{"formula": "clean (111) surface of iridium", "case": "surface Ir atom (bonded to 9 Ir, and to C and B of the adsorbate; 0.2 Å above the adsorbate-free surface's top heavy atom) beside reacted BMe3 (split into C2H6B (on Ir) and CH3 (on Ir)), at a coverage of 0.98/nm²", "xc": "PBEsol ΔSCF on r2SCAN+rVV10 geometries", "remark": "its lab check passed, but had no case like this; other products may be lower", "Ir 4f7/2 binding energy (referenced to the Fermi level, calibrated to one measured line) [eV]": 60.55, "Ir 4f7/2 binding energy shift relative to the substrate peak [eV]": -0.25}